Computed values

the ZrPtSi$_{2}$(100) surface (Pmn2$_{1}$) (4.1 Å thick film) was studied in DFT-LDA, where its surface energy σ equals 1.6 J m⁻².

the CsTlClI(110) surface (P4mm) (10.3 Å thick film) was studied in PET-OMat-S+D3(BJ) (machine-learned potential), where its surface energy σ equals 0.1 J m⁻².

the Ta$_{3}$CN$_{2}$(010) surface (Amm2) (9.2 Å thick film) was studied in DFT-LDA (remark: doubtful: it includes the strain energy of another functional's geometry), where its surface energy σ equals 3.7 J m⁻².

the Hf$_{5}$TiC$_{6}$(100) surface (C2/m) (9.7 Å thick film) was studied in DFT (PBE) (remark: doubtful: it includes the strain energy of another functional's geometry), where its surface energy σ equals 3.7 J m⁻².

Within DFT (PBE), the ordered GaP$_{0.25}$As$_{0.75}$(010) surface (Cm) (6.0 Å thick film) is found to have a surface energy σ of 0.6 J m⁻².

The (100) surface of marcasite-type RuTe2 (Pnnm) (13.4 Å film) was studied in DFT (PBE), where its surface energy σ equals 1.3 J m⁻².

The (100) surface of BiCuSeO (P4/nmm) (7.7 Å film) was studied in DFT-LDA, where its surface energy σ equals 0.6 J m⁻².

the CuPt-ordered In$_{0.5}$Ga$_{0.5}$Sb(11$\bar{2}$0) surface (8.9 Å thick film) was studied in DFT (PBEsol), where its surface energy σ equals 0.5 J m⁻².

the theta-Al$_{2}$O$_{3}$(100) surface (22.9 Å thick film) was studied in AM05 (remark: doubtful: it includes the strain energy of another functional's geometry), where its surface energy σ equals 0.6 J m⁻². Experiment gives Al2O3 (phase not stated) a mean surface energy of 0.905 J/m² (polycrystal).

Within DFT (PBE), the (11-20) surface of ZnSiN2 (R-3m) (7.1 Å film) (remark: doubtful: it includes the strain energy of another functional's geometry) is found to have a surface energy σ of 2.0 J m⁻².

The (100) surface of Na4ZrCO6 (C2) (4.7 Å film) was studied in DFT-LDA (remark: doubtful: it includes the strain energy of another functional's geometry), where its surface energy σ equals 0.6 J m⁻².

the CoPd(11$\bar{2}$0) surface (P$\bar{6}$m2) (6.6 Å thick film) was studied in PET-OMat-S (machine-learned potential), where its surface energy σ equals 1.7 J m⁻².

the Co$_{2}$ZnGe(110) surface (Fm$\bar{3}$m) (8.0 Å thick film) was studied in LDA (VWN) (remark: doubtful: it includes the strain energy of another functional's geometry), where its surface energy σ equals 1.8 J m⁻².

Within PET-OMat-S (machine-learned potential), the ordered Mg$_{0.4}$Zn$_{0.6}$Te(010) surface (R3m) (6.6 Å thick film) is found to have a surface energy σ of 0.3 J m⁻².

Within PET-OMat-S (machine-learned potential), the ordered MnSi$_{0.5}$Ge$_{0.5}$(100) surface (P2$_{1}$) (9.1 Å thick film) is found to have a surface energy σ of 1.4 J m⁻².

Within rigid-ion Morse (force field), the (0001) surface of α-quartz GeO2 (P3121) (5.7 Å film) is found to have a surface energy σ of 2.3 J m⁻².

Within r2SCAN meta-GGA, the Ti$_{3}$HfCN$_{3}$(11$\bar{2}$0) surface (R3m) (7.7 Å thick film) (remark: doubtful: it includes the strain energy of another functional's geometry) is found to have a surface energy σ of 3.1 J m⁻².

The (110) surface of FeNi2 (Pmmm) (8.1 Å film) was studied in MACE-MPA-0 (machine-learned potential), where its surface energy σ equals 2.2 J m⁻².

Within MACE-MPA-0 (machine-learned potential), the (110) surface of CdO (Fm-3m) (6.6 Å film) is found to have a surface energy σ of 1.1 J m⁻². Experimentally, CdO (Fm-3m) has a mean surface energy of 0.5 J/m² (rough surface enthalpy from heat of dissolution of powder, heat of solution calorimetry).

the Cu$_{2}$MnSn(001) surface (Cmcm) (8.6 Å thick film) was studied in WC (remark: doubtful: it includes the strain energy of another functional's geometry), where its surface energy σ equals 1.2 J m⁻².

Within SevenNet-l3i5 (machine-learned potential), the tetragonal SrTiO$_{3}$(100) surface (5.5 Å thick film) is found to have a surface energy σ of 0.8 J m⁻².

the InGa$_{2}$Sb$_{2}$As(11$\bar{2}$0) surface (P3m1) (4.3 Å thick film) was studied in DFT (PBE) (remark: doubtful: it includes the strain energy of another functional's geometry), where its surface energy σ equals 0.3 J m⁻².

Within DFT-LDA, the rock-salt PbS(001) surface (5.9 Å thick film) is found to have a surface energy σ of 0.3 J m⁻².

the ordered In$_{0.5}$Ga$_{0.5}$As$_{0.5}$Sb$_{0.5}$(11$\bar{2}$0) surface (P3m1) (6.4 Å thick film) was studied in DFT (PBEsol), where its surface energy σ equals 0.5 J m⁻².